- trigonal CSe<sub>2</sub> (P-3m1, #164): MS0 (remark: doubtful: it includes the strain energy of another functional's geometry) relative energy vs. the Pbcn polymorph 775.1 meV atom⁻¹
- anatase-type O<sub>2</sub>Sn: vdW-DF-cx (remark: doubtful: it includes the strain energy of another functional's geometry) relative energy vs. the Pbcn polymorph 83.98 meV atom⁻¹
- tetragonal CO<sub>2</sub> (P4<sub>2</sub>/mnm, #136), relaxed from P41212: RPA@r2SCAN relative energy vs. the Pbcn polymorph -12.16 meV atom⁻¹
- rutile-type O<sub>2</sub>Zr: rigid-ion Morse (force field) relative energy vs. the Pbcn polymorph -18.10 meV atom⁻¹